* Al6AsP2Sb3 [Cm]: revPBE+D3(BJ) computed max. energy gap near EF 0.386 eV, computed gap between the highest occupied and lowest unoccupied levels 0.386 eV
* Hg4ZnTe5 [I-4m2]: DFT-PBE cell length a 4.641 Å, lattice constant c 32.80 Å, theoretical density 7.078 g/cm3, mean nearest-neighbour distance 2.827 Å, shortest interatomic distance d_min 2.724 Å
* Al1 As2 Ga1 [P1, no. 1], neutral Va_Al (site 3 of 3), 24-atom supercell: DFT-PBE mean outward NN displacement Δr around the defect -0.083 Å, largest displacement magnitude among host-lattice atoms 0.143 Å
* As1 Cd1 Ge1 P1(11-20) surface [R3m, no. 160], d_slab = 6.2 Å: PET-OMAD-S (machine-learned potential) surface energy per unit area 0.52 J/m²
* Hg1 S1 Te1 Zn1 [Pmm2, no. 25], Ga_Zn, substituted fraction x = 1/8: DFT-PBE cell length a 4.217 Å, cell parameter along the b axis 4.359 Å, lattice constant c 6.158 Å, mean distance between the dopant and its 4 nearest neighbours 2.531 Å, atomic volume change ΔΩ/Ω0 1.156 %
* Al3 In1 P4 [I-42m, no. 121], neutral In_Al (site 2 of 2), 32-atom simulation cell, with respect to the elemental phases: MACE-MPA-0 (machine-learned potential) E_form 0.96 eV
* tungsten trisulphide [P4/ncc, no. 130], 2D form, 2 ML: PET-OMat-S+D3(BJ) (machine-learned potential) cleavage energy Ecl 0.39 J/m²
* N3 Ti2 Zr1 [C2/c, no. 15]: SCAN density of states within about 0.4 eV of the Fermi energy 0.402 states/eV per atom
* delafossite silver aluminum oxide(11-20) surface [R-3m, no. 166], d_slab = 7.2 Å: HSE06@PBE VBM depth below vacuum 6.12 eV
* coesite (silicon dioxide) [C2/c, no. 15], Ga_Si (site 2 of 2), substituted fraction x = 1/8: PBEsol+D3(BJ) (remark: doubtful: it includes the strain energy of another functional's geometry) energy of substitution 5.71 eV
* marcasite-type ruthenium ditelluride, Fe_Ru, substituted fraction x = 1/8: WC (remark: doubtful: it includes the strain energy of another functional's geometry) energy of substitution 0.61 eV
* Co1 Rh1(10-10) surface [R-3m, no. 166], d_slab = 5.3 Å: DFT-r2SCAN magnetic moment per atom 1.57 Bohr magnetons per atom
* Br1 Hg2 P1 [R3m, no. 160]: DFT-PBEsol average volume per atom 29.4 Å³/atom
* Pd6Bi3SbSe4 [Cm]: RPBE formation energy per atom -0.35 eV atom⁻¹
* gallium(II) telluride [R3m, no. 160]: SCAN (remark: doubtful: the gap is so narrow that the bands may be inverted) electron band mass 0.23 mₑ
* t-lanthanum niobate(001) surface, d_slab = 8.6 Å: PBE0@PBE electron affinity 1.72 eV
* Ga1 Mg1 O4 Sc1 [R3m, no. 160], neutral Va_Sc, 28-atom supercell: DFT-r2SCAN mean outward NN displacement Δr around the defect 0.246 Å, largest displacement magnitude among host-lattice atoms 0.366 Å
* InTe [R3m], sheet, 1 layer: LAK VBM depth below vacuum 5.67 eV
* cadmium(II) iodide, Tl_Cd in a sheet, substituted fraction x = 1/12: DFT-PBE VBM depth below vacuum 5.83 eV
* In2Ga3As5 [C2]: DFT-PBEsol (remark: doubtful: the gap is so narrow that the bands may be crossed or inverted) computed band gap Eg 0.04 eV; vs expt.: Ga0.6In0.4As (alloy, F-43m): band gap 0.9 eV (polycrystal, direct, n-type, extrapolated to 0 K, optical absorption)
* InAl4Sb5 [Cm], S substituting for Sb (site 2 of 5), 1 in 15: DFT-PBEsol (remark: doubtful) energy of substitution -0.15 eV
* Al1 Ga2 Se5 Te1 Tl3 [Cm, no. 8]: r2SCAN+D4 formation energy per atom -0.48 eV atom⁻¹
* Al1 B1 P2 [P-4m2, no. 115], Si_P, substituted fraction x = 1/16: PET-OMat-S (machine-learned potential) energy of substitution 1.36 eV
* GaAlN2 [P3m1], (11-20) surface, 9.5 Å film: PBEsol+D3(BJ) VBM depth below vacuum 5.89 eV
* CsCl-type MnRh(110) surface, d_slab = 16.7 Å: SevenNet-0 (machine-learned potential) surface energy per unit area 1.51 J/m²
* Se1 Te3 W2 [Pm, no. 6], As_Te (site 1 of 6), substituted fraction x = 1/12: rev-vdW-DF2 density of states within about 0.4 eV of the Fermi energy 0.315 states/eV per atom
* chalcopyrite copper aluminium diselenide(110) surface, d_slab = 3.9 Å: DFT-PBEsol electron affinity 3.39 eV
* niobium tetratelluride(110) surface [P4/mcc, no. 124], d_slab = 18.7 Å: DFT-PBEsol electron work function 4.02 eV
* Bi2 Br3 I3 [Cm, no. 8], 2D form, 1 layer thick: DFT-PBE (remark: doubtful) electron affinity 3.88 eV
* Cd2 Te5 Zn3 [I-4m2, no. 119]: SevenNet-l3i5 (machine-learned potential) formation energy per atom -0.47 eV atom⁻¹
* Hf1 O8 Ti3 [C222, no. 21], titanium-site vanadium (site 1 of 2), substituted fraction x = 1/9: DFT-PBEsol net spin magnetisation per cell 1 μB, maximum spin magnetic moment on a single atom 0.710 μB
* O3-NaCoO2 [R-3m]: B3LYP computed Eg^dir 4.414 eV